Computed values

Formula, Space group, Theory, Result
Tl₂CdTiO₄, "I4̄, no. 82", BEEF-vdW, median ħω of optical transitions 5.633 eV
Cd2HgS3, Imm2, HSE12, median ħω of optical transitions 6.771 eV
Cu4In4Se5S3, Imm2, DFT-r2SCAN, median ħω of optical transitions 3.783 eV; mixing enthalpy with respect to P4̄m2 CuInS₂ and P4̄m2 CuInSe₂ 5.910 meV per atom
AgSbSe, "Pnma, no. 62", LC-ωPBE, median ħω of optical transitions 8.509 eV